{"compound": "MgO2Sn", "space_group": "P2_1/m", "system": "(010) slab, 5.3 Å film", "method": "PBE", "calculated minimum direct band gap [eV]": 1.528}
{"compound": "Ta2W3Mo2", "space_group": "Fmm2", "method": "LDA", "DOS within ~0.4 eV of E_F [states/eV per atom]": 0.522}
{"compound": "Cu3Mg2Si", "space_group": "P6_3/mmc", "system": "(10-10) slab, 4.3 Å film", "method": "r2SCAN", "surface energy γ [J/m2]": 1.33}
{"compound": "AlGeNa", "space_group": "P4/nmm", "system": "(100) slab, 12.4 Å film", "method": "PBEsol", "calculated E_gap [eV]": 0.00}
{"compound": "ordered Sn0.125Si0.375Ge0.5", "space_group": "P-43m", "system": "neutral antisite Sn on the Si sublattice (SnSi), 32-atom cell", "method": "r2SCAN", "calculated largest gap near E_F [eV]": 0.498, "calculated occupied-unoccupied gap [eV]": 0.498}
{"compound": "HfZr3Se8", "space_group": "P-3m1", "system": "sheet, 1 layer", "method": "PET-OMAD-S+D3(BJ) (machine-learned potential)", "formation energy [eV atom⁻¹]": -1.14}
{"compound": "Zr2Fe", "space_group": "I4/mcm", "system": "(101) surface, 6.3 Å film", "method": "r2SCAN", "surface energy γ [J/m2]": 1.94}
{"compound": "CNNbZr", "space_group": "P4/mmm", "system": "neutral Zr vacancy defect (VZr), under +3.6% of biaxial strain in the (001) plane (on the ordered crystal's own axes), 32-atom cell", "method": "optB88-vdW", "DOS within ~0.4 eV of E_F [states/eV per atom]": 0.365}
{"compound": "GeS2Sb2Te2", "space_group": "R3m", "system": "nanosheet, 1 layer", "method": "r2SCAN", "remark": "doubtful", "ionization energy [eV]": 5.18}
{"compound": "HgSeTe2Zn2", "space_group": "P3m1", "system": "neutral antisite Te on the Hg sublattice (TeHg), 24-atom cell", "method": "PBEsol", "avg. 1NN radial relaxation around the defect (+ outward, − inward) [Å]": 0.114, "displacement d_max of the most displaced host atom [Å]": 0.706}
{"compound": "C2HfSi", "space_group": "R3m", "system": "(11-20) slab, 9.9 Å film", "method": "PBE", "surface energy γ [J/m2]": 1.34}
{"compound": "C", "space_group": "Fmmm", "system": "N at a substitutional site (NC), 1 in 64", "method": "r2SCAN", "remark": "doubtful: it includes the strain energy of another functional's geometry", "substitution energy [eV]": 0.79}
{"compound": "monoclinic WO3", "space_group": "P21/c", "system": "neutral O vacancy (site 2 of 6), 32-atom cell", "method": "HSE06", "calculated occupied-unoccupied gap [eV]": 0.000}
{"compound": "Ga5PAs2Sb2", "space_group": "R3m", "system": "(11-20) surface, 8.2 Å film", "method": "LDA", "remark": "doubtful: it includes the strain energy of another functional's geometry", "surface energy γ [J/m2]": 0.66}
{"compound": "ZrHfBr5Cl", "space_group": "Cm", "method": "rVV10", "remark": "doubtful: it includes the strain energy of another functional's geometry", "formation energy [eV atom⁻¹]": -1.67}
{"compound": "Cd4S2SeTe", "space_group": "I-42m", "method": "GLLB-SC", "m_e* [mₑ]": 0.12}